Computed values

cubic CuAu3 (Pm-3m), under uniaxial strain of -3% in the [111] direction by DFT-HSE06 → lowest optical phonon at the zone centre (negative if imaginary) 80.56 cm⁻¹
MgZnO2 (P-6m2) by DFT-r2SCAN → volume 11 Å³ per atom